Calculated properties

three-step thermal ALD of Ni on the Ni(111) surface with sequential Ni(CH2CHCH2)2, HI and H2 exposures, doses: 10 Pa for 2 s then 100 Pa for 10 s then 100 Pa for 10 s, with 5 s purges by a mean-field microkinetic model on r2SCAN+rVV10//rev-vdW-DF2 (worse than guessing on published processes) (remark: this model missed its lab check; the model has no sink for the precursor's carbon, so any that stays limits growth; no sign that the precursor is stable) => T_max of the ALD window (temperature scan from 50 to 400 °C) 325 °C
thermal ALD of Co on Co(0001) from Co(EtCp)2, then O2, then NH3, doses: 10 Pa for 2 s then 100 Pa for 10 s then 100 Pa for 10 s, with 5 s purges by a mean-field microkinetic model on optB88-vdW//rev-vdW-DF2 (worse than guessing on published processes) (remark: this model missed its lab check; the model has no sink for the precursor's carbon, so any that stays limits growth; no sign that the precursor is stable; saturation is unsure, as dense layers rebuild the surface) => T_max of the ALD window (temperature scan from 50 to 400 °C) 400 °C
thermal MoSi2 ALD on Si-terminated hexagonal MoSi2(10-11) using a MoBr4/SiH4 pulse sequence, doses: 10 Pa for 2 s then 100 Pa for 10 s, with 5 s purges by a mean-field microkinetic model on r2SCAN+rVV10//rev-vdW-DF2 (worse than guessing on published processes) (remark: this model missed its lab check; growth from the precursor alone may be false; some by-products' volatility is assumed; saturation is unsure, as dense layers rebuild the surface; a dose's limit may be the assumed depth at some temperatures; near this end, the outcome rests on a by-product's vapour pressure, which is very unsure) => T_max of the ALD window (temperature scan from 50 to 400 °C) 400 °C
thermal (plasma-free) ALD of Pt on Pt(111), Pt(CH2CHCH2)2 + O3 chemistry, doses: 10 Pa for 2 s then 100 Pa for 10 s, with 5 s purges by a mean-field microkinetic model on r2SCAN+rVV10//rev-vdW-DF2 (worse than guessing on published processes) (remark: this model missed its lab check; the precursor already loosens a ligand as it lands; the model has no sink for the precursor's carbon, so any that stays limits growth; no sign that the precursor is stable; saturation is unsure, as dense layers rebuild the surface; near this end, growth that counts as self-limited may still rise with the dose) => T_max of the ALD window (temperature scan from 50 to 400 °C) 400 °C
thermal ALD of Ru on Ru(10-11) from Ru(acac)3, then H2O, doses: 10 Pa for 2 s then 100 Pa for 10 s, with 5 s purges, acac: acetylacetonate by a mean-field microkinetic model on rev-vdW-DF2 (worse than guessing on published processes) (remark: this model missed its lab check; the precursor already loosens a ligand as it lands; the model has no sink for the precursor's carbon, so any that stays limits growth; no sign that the precursor is stable; rests on which adsorbates are assumed to crowd each other; the precursor may go on decomposing, so the real window may end far lower; the film may be impure) => T_max of the ALD window (temperature scan from 50 to 400 °C) 400 °C